DFT results

Task: estimate the TASK result for an O vacancy near the amorphous SiO2/β-Ga2O3(-201) interface (1.2 Å into the β-Ga2O3 from interface 2, at a site bonded to 3 Ga + 1 Si) (remark: one site in one model; a metastable level in HSE06; the same calculation in HSE06 missed its lab check).
Answer: (+1/0) CTL referenced to the VBM of β-Ga2O3 2.42 eV

Q: What does TASK give for an O vacancy with added S near the interface of amorphous Al2O3 on β-Ga2O3(-201) (1.1 Å into the amorphous Al2O3 from interface 1) (remark: one site in one model; a metastable level in HSE06; the glass itself may hold the carrier; the same calculation in HSE06 missed its lab check)?
A: The (+1/0) CTL referenced to the VBM of β-Ga2O3 is 0.85 eV.